Within DFT (PBEsol), a (001)-oriented surface of In (No. 139) (9.1 Å film) (remark: doubtful: it includes the strain energy of another functional's geometry) is found to have a surface formation energy of 0.56 J/m2. Experimentally, In (I4/mmm) has a mean surface energy of 0.674 J/m² (high temperature, near melting point).

Within MACE-MPA-0 (machine-learned potential), the point defect Ge_Si^{0} (site 1 of 2) in GeSi2N4 (No. 9) (28-atom cell, from the pure elements) is found to have a defect formation enthalpy ΔHf of 2.29 eV.